* SnZnSe₂, ultrathin sheet, biaxial in-plane strain ε = +2.4%: r2SCAN (remark: doubtful) CBM depth below vacuum 4.23 eV